Computed values

- orthorhombic Cs2AgVS4 [Fddd], Sn_{V}, 1 in 4: DSH (remark: doubtful: a hybrid seldom loses a moment, so this one has probably kept a false state from its start) calculated max. energy gap near E_F 2.807 eV, calculated highest occupied to lowest unoccupied eigenvalue gap 0.000 eV, total magnetization of the cell 0.000 μ_B, highest spin moment of any atom 0.123 μ_B
- (101) tetragonal Pd5Cu4 surface [I4/mmm], 6.7 Å film: HSE06 work function 4.8 eV
- Sc2CF2, V_{C}^{0} in a sheet, 35-atom cell: HSE06 work function 3.1 eV
- Ti3TaGa2N2 [P3m1], W substituting for Ti (site 2 of 3), 1 in 12: r2SCAN a-axis lattice constant 2.993 angstrom, lattice constant c 13.46 angstrom, mean dopant-site bond length (CN = 3) 2.136 angstrom, relative change in mean atomic volume -0.283 %
- TiV2Se6, sheet: MS-B86bl average DOS within approximately ±0.4 eV of the Fermi level 0.356 states/eV per atom, spin polarization around the Fermi energy 65.00 %, highest spin moment of any atom 1.353 μ_B
- Hg2ZnO3 [Cmc21]: PBEsol K_0 106 GPa
- In2GaP3 [Pmm2], neutral In vacancy (site 1 of 3), 24-atom cell: WC (remark: doubtful) calculated max. energy gap near E_F 0.716 eV
- rhombohedral Ir4Sb3AsS4 [R3]: PBEsol V/N 18 Å3/atom
- Sr4Cu4ScAl3N4 [I4mm]: BLYP average DOS within approximately ±0.4 eV of the Fermi level 0.269 states/eV per atom
- (11-20) rhombohedral Ti2VMoC4 surface [R3m], 4.5 Å film: r2SCAN work function 4.1 eV
- B1 lead(II) telluride, Ni_{Pb}, 1 in 16: HSE06 calculated max. energy gap near E_F 1.347 eV, calculated highest occupied to lowest unoccupied eigenvalue gap 1.347 eV, total magnetization of the cell 2 μ_B, highest spin moment of any atom 1.515 μ_B; vs experimental value: undoped PbTe (Fm-3m): band gap 0.31 eV (direct)
- tetragonal Ru2Al3 [I4/mmm], As_{Al} (next to 9 Al and 5 Ru), 1 in 27: r2SCAN a-axis lattice constant 3.080 angstrom, lattice constant c 14.27 angstrom, mean dopant-site bond length (CN = 14) 2.779 angstrom, relative change in mean atomic volume 0.151 %
- orthorhombic GaAl3P2As2 [Amm2]: r2SCAN transverse elastic wave velocity in the polycrystal 3.759 km s⁻¹, elastic Debye temperature θ_D 445.9 K
- tetragonal VCo6Ge [P4/mmm], Si_{Ge}, 1 in 4: PBEsol substitution energy E_sub -0.8 eV
- rhombohedral Ga4Al3P3Sb4 [R3m], Si_{P} (site 3 of 3), 8.33% Si: LDA calculated highest occupied to lowest unoccupied eigenvalue gap 0.000 eV
- (110) tetragonal Mo3Cr surface [P4/mmm], 4.3 Å film: vdW-DF3-opt2 (remark: doubtful: it includes the strain energy of another functional's geometry) E_surf 3.0 J/m²